the Si vacancy near the interface of a SiO₂ layer on 4H-SiC(1-100) (4H-SiC side of interface 2, 0.2 Å deep, C_3O_1 site) was studied in HSE06 (remark: one site in one model; one charge is only metastable; this method missed its lab check), where its E_vert(-2 → -3) − EV in 4H-SiC equals 3.55 eV, its Franck-Condon relaxation energy in charge state -3 after the vertical transition from -2 equals 0.40 eV, its E_vert(-3 → -2) − EV in 4H-SiC equals 2.65 eV, its Franck-Condon relaxation energy in charge state -2 after the vertical transition from -3 equals 0.50 eV and its ΔQ = (Σ mi ΔR_i²)^½ between charge states -2 and -3 equals 2.2 amu^½ Å. Within rev-vdW-DF2, CH₃CHCHC* dissociation to CH₂CHCHC* + H* at the (100) surface of iridium (remark: this method missed its lab check) is found to have an energy barrier for the surface reaction from the adsorbed initial state of 0.54 eV. H at an interstitial site paired with a Ge-site vacancy (Hᵢ–V_{Ge}) in zincblende Si₀.₅Ge₀.₅ (chemically ordered alloy, total spin moment of 1 μ_B in the 0 charge state and 0 μ_B in the -1 charge state) was studied in HSE06 (remark: the same atoms are lower as another defect; the spin is unsure; from an extrapolated curve; such values missed their lab check), where its lattice relaxation energy in charge state 0, starting from the relaxed structure of charge state -1 equals 0.26 eV and its Huang–Rhys factor in charge state 0, starting from the geometry of charge state -1 equals 20. The reaction O-H* + O-SbCl2* → (O)2SbCl* + HCl (later ligand exchange; following O-H* + SbCl3 → O-SbCl2* + HCl; the grafted Sb is bonded to one O of the surface) on amorphous SiO₂ with 4.1 OH/nm² (1.45 nm² surface cell) was studied in ωB97M-V//r2SCAN+rVV10 with a CCSD(T) cluster correction (remark: r2SCAN+rVV10 missed its lab check on barriers; one patch of a glass that a learned potential made), where its E_act, greatest rise from an energy minimum to a first-order saddle point equals 0.95 eV and its Ea,rev (largest minimum-to-saddle rise) equals 0.65 eV. The recoil ejection of HfF from the surface of reconstructed F-terminated a-HfO₂ surface (single trajectory, 17.19 eV kick to the whole HfF group along the outward normal (2 Hf-O and 3 Hf-F surface bonds, Hf 1.90 Å below the topmost atom), 1.19 nm² cell at 0 K, fragment taken as the kicked atoms with the ligands they carried, less any lost on the way) was studied in r2SCAN molecular dynamics (remark: a learned potential made the glass), where its rise of the departing fragment at a time of 14.19 fs equals 0.57 angstrom, its rise of the departing fragment at a time of 26.34 fs equals 1.01 angstrom, its rise of the departing fragment at a time of 42.59 fs equals 1.51 angstrom, its rise of the departing fragment at a time of 65.9 fs equals 2.05 angstrom, its rise of the departing fragment at a time of 94.03 fs equals 2.51 angstrom and its rise of the departing fragment at a time of 129.9 fs equals 3.01 angstrom. The reaction Si-O + H2S → Si-SH + H-O of one molecule with one Si-O bond in amorphous SiOCN (hydrogen content 11 at.%, cell composition Si₄₀O₄₀N₁₈C₁₀H₁₄) (mean from a sample of 3 typical bonds) was studied in rev-vdW-DF2 on r2SCAN+rVV10 geometries (remark: barely checked against measurements; the glass is a bond-switching model; probably about 0.2 eV too low, to judge by coupled cluster on molecules; at some sites the attacked bond doesn't fully break), where its transition-state energy relative to the gas-phase molecule and pristine glass equals 2.43 eV and its activation energy Ea from the lowest-energy pre-reaction state at the bond equals 2.34 eV. A Sr substitutional on Ti (Sr_{Ti}) in tetragonal PTO in P4mm was studied in r2SCAN (remark: this charge state isn't settled), where its Bader charge of the Sr atom in charge state 0 equals 1.58 e and its Bader charge of the Sr atom in charge state -2 equals 1.55 e. An As dangling bond (backed by one Al, one Ga and one In) (charge +1; 1.1 Å into the In0.5Ga0.5As from the interface; nearest its centre are As at 0.0 Å, Al at 2.5 Å and Ga at 2.5 Å) in a stack of As-terminated In₀.₅Ga₀.₅As(001)/Al₂O₃ heterostructure was studied in PBEsol on HSE06 geometries (remark: atoms' shifts narrowly missed their lab check; one small model of the interface; the alloy is an ordered stand-in), where its initial-state shift in the 2p binding energy of one gallium atom caused by the defect centered 4.1 Å away equals 0.30 eV, its initial-state shift in the 3d binding energy of one indium atom caused by the defect centered 4.2 Å away equals 0.24 eV, its initial-state shift in the 3d binding energy of one arsenic atom caused by the defect centered 4.2 Å away equals 0.15 eV and its initial-state shift in the 2p binding energy of one aluminum atom caused by the defect centered 4.2 Å away equals 0.10 eV. Au on Ti's site in tetragonal SrTiO3 in I4/mcm (net spin 0 μB at charge -1 and 1 μB at charge -2) was studied in HISS (remark: one charge is never the lowest (negative U); depends on the cell's size; may include a distortion of the host itself; such values missed their lab check), where its PL band width W(0 K) for hole capture by the -2 state equals 0.57 eV. The 7 In atoms in In-Ga-Zn oxide (amorphous, 1:3:6 metal atomic ratio) (defect-free, melt-quenched sample 6) was studied in r2SCAN (remark: such values missed their lab check, which had only other elements; a learned potential made the glass), where its mean absolute ¹¹⁵In quadrupolar coupling constant C_Q over all sites equals 178 MHz, its site-averaged magnitude of the ¹¹⁵In NMR quadrupolar coupling C_Q (4 sites with 5 O in the first coordination shell) equals 194 MHz and its site-averaged magnitude of the ¹¹⁵In NMR quadrupolar coupling C_Q (3 sites with 6 O in the first coordination shell) equals 157 MHz. the reaction Mo(PhMe)2* + O* → Mo(cyclo[C(CH2)CHCHCHCHCH])(PhMe)* + OH* on Mo(110) precovered with 9.1 O per nm² (surface cell area 1.75 nm²) was studied in rev-vdW-DF2 (remark: this method missed its lab check on clean surfaces' barriers; the barrier may be too high, as the path starts above the reactants' lowest state; it binds differently on the clean surface; the clean surface's cell may differ in width), where its ΔΔE_TS (covered − clean, each vs. gas phase) equals 1.41 eV. Within PBEsol ΔSCF on HSE06 geometries, an Al atom (bonded to 4 O at 1.74 to 1.84 Å; 2.8 Å from the defect's centre; 2.8 Å into the amorphous Al2O3 from the interface) at an O vacancy (charge +2; 4.3 Å into the amorphous Al2O3 from the interface) in a stack of Al₂O₃ on (001) silicon (remark: atoms' shifts narrowly missed their lab check; one small model of the interface; includes a wider rearrangement of the stack; an unsure alignment; the frozen core made Al's shifts 12% off in test molecules) is found to have an Al 2p core-level shift relative to the same atom in the defect-free structure of 1.02 eV, an initial-state contribution to the Al 2p core-level shift relative to the same atom without the defect of 1.07 eV and a ΔEB^final(Al 2p), screening term only, vs. the same atom without the defect of -0.05 eV.